NaGeP (R3m) was studied in DFT (r2SCAN), where its static ε_r equals 13.8.
Within r2SCAN+rVV10, anti-Ruddlesden-Popper Ca4Sb2O is found to have a static ε_r of 21.9.
BaLaAgCl6 (P-6) was studied in DFT (PBEsol), where its static ε_r equals 10.1.
Tl3MoH5TeO9 (P1) was studied in r2SCAN+rVV10, where its static ε_r equals 13.7.
griceite (lithium fluoride) was studied in r2SCAN+rVV10, where its static ε_r equals 8.1. Measurements on it find a static permittivity of 9.1 (single crystal, 298 K, 1 kHz to 10 GHz).
tantalum oxydichloride (C2/m) was studied in r2SCAN+rVV10, where its static ε_r equals 24.1.
BiCdSe2I (C2/m) was studied in r2SCAN+rVV10, where its static ε_r equals 35.0.
ZrTi2S6 (C2/m) was studied in DFT (r2SCAN), where its static ε_r equals 83.4.
zircon scandium orthovanadate was studied in DFT (r2SCAN), where its static ε_r equals 17.6.
dipotassium triselenide (Cmc2_1) was studied in DFT (r2SCAN), where its static ε_r equals 8.5.
Within r2SCAN+rVV10, RhSi3As3 (Cm) is found to have a static ε_r of 19.1.
Within r2SCAN+rVV10, potassium isocyanate (Ima2) is found to have a static ε_r of 4.8.
Within DFT (r2SCAN), AgCl (Pm-3m) is found to have a static ε_r of 26.8. In the lab, AgCl (Fm-3m) shows a static permittivity of 11.15 (298 K).
sodium orthophosphate (Pnma) was studied in r2SCAN+rVV10, where its static ε_r equals 4.6.
strontium hafnium sulfide (Pnma) was studied in r2SCAN+rVV10, where its static ε_r equals 20.1.
RbAuP (P4_12_12) was studied in r2SCAN+rVV10, where its static ε_r equals 9.3.
Within DFT (r2SCAN), Cd2Ti3O8 (C2/m) is found to have a static ε_r of 39.5.
CsNbB2O6 (Pmn2_1) was studied in r2SCAN+rVV10, where its static ε_r equals 9.8.
Within DFT (r2SCAN), CaHAsO4 (P1) is found to have a static ε_r of 8.8.
Within hybrid DFT (HSE06), ThNF (P4/nmm) is found to have a static ε_r of 19.7.
Within DFT (r2SCAN), Bi2SeS2 (P3m1) is found to have a static ε_r of 54.1.
Within r2SCAN+rVV10, monoclinic InGaO3 (C2/m) is found to have a static ε_r of 9.9.
Within r2SCAN+rVV10, CsZn2Cl5 (P31m) is found to have a static ε_r of 5.8.
Within DFT (r2SCAN), BiAuO2 (P2_1/m) is found to have a static ε_r of 26.8.